{"compound": "covellite CuS", "space_group": "P63/mmc", "system": "neutral Cu vacancy (4-fold site), 36-atom cell, S-rich", "method": "HSE06", "remark": "doubtful: it includes the strain energy of another functional's geometry", "formation energy [eV]": 0.76}
{"compound": "RbBeI3", "space_group": "C2/m", "system": "neutral Xe interstitial, 30-atom cell, from the pure elements", "method": "PBEsol", "formation energy [eV]": 0.97}
{"compound": "Fe4VTa", "space_group": "F-43m, cubic", "system": "neutral Ta monovacancy, 24-atom cell, μi = μi(pure element)", "method": "r2SCAN", "remark": "doubtful", "formation energy [eV]": 2.71}
{"compound": "NbMoVS6", "system": "neutral S monovacancy (next to 1 Nb and 2 V) in a sheet, 27-atom cell, μi = μi(pure element)", "method": "HSE06", "remark": "doubtful: it includes the strain energy of another functional's geometry", "formation energy [eV]": 0.99}
{"compound": "InNiCoSb", "space_group": "Pmma, orthorhombic", "system": "neutral In monovacancy, 32-atom cell, μi = μi(pure element)", "method": "r2SCAN+rVV10", "remark": "doubtful: it includes the strain energy of another functional's geometry", "formation energy [eV]": 2.50}
{"compound": "AlBa3N3", "space_group": "P6_3/m, hexagonal", "system": "neutral Al monovacancy, 42-atom cell, μi = μi(pure element)", "method": "MS0", "remark": "doubtful: it includes the strain energy of another functional's geometry", "formation energy [eV]": 5.02}
{"compound": "Au4RhBa8", "space_group": "R-3m, rhombohedral", "system": "neutral Ba monovacancy (3-fold site), 26-atom cell, μi = μi(pure element)", "method": "r2SCAN", "formation energy [eV]": 1.48}
{"compound": "Mo5Ta3", "space_group": "R3m, rhombohedral", "system": "neutral Ta monovacancy (next to 4 Mo and 4 Ta), 32-atom cell, Ta-rich growth conditions", "method": "HSE06", "remark": "doubtful: it includes the strain energy of another functional's geometry", "formation energy [eV]": 3.82}